[PBEsol] Ti3AlN (Pm-3m, no. 221), wavelength: 633, thickness: 10: colour coordinate b* = 2, chroma C* = 3, α_sol (flat surface) = 47 %, visible light transmittance of a film 10 nm thick = 16 %, spectral width of the hyperbolic region = 0.00 eV, reflectance difference between polarizations at 633 nm = 0 points